At the DFT (r2SCAN) level, IrPS [P2_13] (+1.2% uniaxial strain along [001]) shows an energy relative to the unstrained cell of 2.899 meV/atom and a uniaxial stress, positive in tension of 5.044 GPa.
At the DFT (LDA) level, orthorhombic perovskite potassium metaniobate (+2.25% shear strain between [001] and [100]) shows an energy relative to the unstrained cell of 1.812 meV/atom and a shear stress of 2.089 GPa.
At the DFT (r2SCAN) level, AlCoMn2 [F-43m] (+4.5% shear strain between [110] and [001]) shows an energy relative to the unstrained cell of 9.718 meV/atom and a shear stress of 5.297 GPa.
At the vdW-DF-cx level, HfS4Sn [P-3m1] (+1% biaxial strain in the (0001) plane) shows an energy relative to the unstrained cell of 2.171 meV/atom and a mean in-plane stress, positive in tension of 1.543 GPa.
According to rigid-ion Morse (force field), magnesium aluminium oxide spinel [Fd-3m] (-2.4% biaxial strain in the (111) plane, other dimensions held) has an energy relative to the unstrained cell of 17.93 meV/atom and a mean in-plane stress, positive in tension of -13.44 GPa.
At the DFT (r2SCAN) level, Al7As3P2Sb2 [R3m] (-1.5% biaxial strain in the (10-10) plane) shows an energy relative to the unstrained cell of 5.103 meV/atom and a mean in-plane stress, positive in tension of -2.312 GPa.
At the CHGNet 0.3.0 (machine-learned potential) level, Ga4O7Sr [C2/c] (-0.75% uniaxial strain along [010]) shows an energy relative to the unstrained cell of 0.235 meV/atom and a uniaxial stress, positive in tension of -0.671 GPa.
According to DFT (LDA), As2BaCa [P-6m2] (+2% uniaxial strain along [1-100], other dimensions held) has an energy relative to the unstrained cell of 2.862 meV/atom and a uniaxial stress, positive in tension of 1.547 GPa.
At the DFT (LDA) level, InN3Sc2 [I4/mmm] (+1.5% biaxial strain in the (001) plane) shows an energy relative to the unstrained cell of 6.037 meV/atom and a mean in-plane stress, positive in tension of 5.839 GPa.
At the DFT (PBEsol) level, Ruddlesden-Popper Sr2TiO4 [I4/mmm] (+0.5% biaxial strain in the (110) plane) shows an energy relative to the unstrained cell of 0.471 meV/atom and a mean in-plane stress, positive in tension of 1.350 GPa.
At the r2SCAN+rVV10 level, SeTe2 [R3m] (+1.2% biaxial strain in the (0001) plane) shows an energy relative to the unstrained cell of 2.046 meV/atom and a mean in-plane stress, positive in tension of 0.895 GPa.
According to DFT (PBEsol), hexagonal delafossite CuO2Y (+0.8% biaxial strain in the (10-10) plane) has an energy relative to the unstrained cell of 1.420 meV/atom and a mean in-plane stress, positive in tension of 2.049 GPa.
According to MACE-MPA-0 (machine-learned potential), manganese(II) metasilicate (MnSiO3) [R-3] (+1.6% biaxial strain in the (0001) plane) has an energy relative to the unstrained cell of 6.973 meV/atom and a mean in-plane stress, positive in tension of 6.931 GPa.
At the PET-MAD-S 1.6 (machine-learned potential) level, Cd2MgO6W [R3] (+3% shear strain between [0001] and [11-20]) shows an energy relative to the unstrained cell of 2.150 meV/atom and a shear stress of 2.013 GPa.
At the GFN1-xTB (tight binding) level, cubic boron monoarsenide [F-43m] (+1% biaxial strain in the (110) plane) shows an energy relative to the unstrained cell of 3.064 meV/atom and a mean in-plane stress, positive in tension of 3.688 GPa.
According to r2SCAN+D3(BJ)-ATM+SOC, silver tetrachloroaurate (AgAuCl4) [C2/c] (+2% biaxial strain in the (001) plane) has an energy relative to the unstrained cell of 0.855 meV/atom and a mean in-plane stress, positive in tension of 0.254 GPa.
According to TM, titanium(IV) oxide(B) [C2/m] (-0.5% uniaxial strain along [010]) has an energy relative to the unstrained cell of 0.329 meV/atom and a uniaxial stress, positive in tension of -1.384 GPa.
At the MACE-MPA-0 (machine-learned potential) level, AuCuIn4Sc6 [I4/mmm] (+3% biaxial strain in the (001) plane) shows an energy relative to the unstrained cell of 5.252 meV/atom and a mean in-plane stress, positive in tension of 1.220 GPa.
At the DFT (r2SCAN) level, CCsFO3Pb [P-6m2] (+1% biaxial strain in the (0001) plane) shows an energy relative to the unstrained cell of 1.069 meV/atom and a mean in-plane stress, positive in tension of 0.929 GPa.
At the MACE-MPA-0 (machine-learned potential) level, Ga2HfMgO6 [R3] (-1.2% uniaxial strain along [11-20]) shows an energy relative to the unstrained cell of 0.980 meV/atom and a uniaxial stress, positive in tension of -2.391 GPa.
At the DFT (r2SCAN) level, tantalum(III) nitride (TaN) [I4_1md] (+2.4% biaxial strain in the (001) plane) shows an energy relative to the unstrained cell of 31.76 meV/atom and a mean in-plane stress, positive in tension of 18.78 GPa.
According to MACE-MPA-0+D3(BJ) (machine-learned potential), CsCuSe [Cmcm] (+1.2% uniaxial strain along [100]) has an energy relative to the unstrained cell of 0.237 meV/atom and a uniaxial stress, positive in tension of 0.179 GPa.
At the rev-vdW-DF2 level, KRhSe2 [R3m] (+3% biaxial strain in the (0001) plane, other dimensions held) shows an energy relative to the unstrained cell of 18.44 meV/atom and a mean in-plane stress, positive in tension of 3.926 GPa.
According to PET-MAD-S 1.6 (machine-learned potential), cubic Na3Sb [Fm-3m] (+1.5% biaxial strain in the (001) plane) has an energy relative to the unstrained cell of 0.442 meV/atom and a mean in-plane stress, positive in tension of 0.196 GPa.